Ba3SiS4O (space group R3m), at 1 GPa by DFT-PBEsol => calculated energy band gap 2.73 eV
Ag3Cr (space group I4/mmm) by mBEEF => DOS within ~0.4 eV of E_F 0.281 states/eV per atom, largest local magnetic moment (spin contribution) 4.064 μ_B
PdCoFe2 (space group Cmmm), +1.5% biaxial strain in the (001) plane by DFT-PBEsol => V/N 12.3 A^3/atom
ZrPtSe3Te (space group Pm), +1.5% uniaxial strain along [001] by r2SCAN+rVV10 => DOS within ~0.2 eV of E_F 0.133 states/eV per atom, strain energy E_s 1.346 meV per atom, σ_uniaxial (tensile > 0) 1.194 GPa
Sn2CdNa6 (space group C2/m) by DFT-PBEsol => V/N 28.4 A^3/atom
Ta6MoW4Ni (space group Imm2) by BEEF-vdW => calculated energy band gap 0.00 eV
AgScBaTe3 (space group Cmcm) by DFT-PBEsol => wavenumber of the lowest-lying optical phonon at the Brillouin zone centre (negative if imaginary) 34.43 cm⁻¹
CuAg2PTe4 (space group I-4) by DFT-r2SCAN => V/N 28.7 A^3/atom
HfAg2SO6 (space group Fm-3m) by LAK => average electron effective mass 0.32 m_0
SnGeO4 (space group Cmmm), -1.2% biaxial strain in the (100) plane by DFT (LDA) => calculated energy band gap 1.16 eV
Ga2CS (space group I-42d), on the lattice of Al2CS by DFT-r2SCAN (remark: doubtful) => bulk modulus 138 GPa
CuZn2La2 (space group C2/m) by PET-MAD-S 1.6 (machine-learned potential) (remark: doubtful: it relaxed to a cell whose proportions differ from the given one's by over 8%) => bulk modulus 48 GPa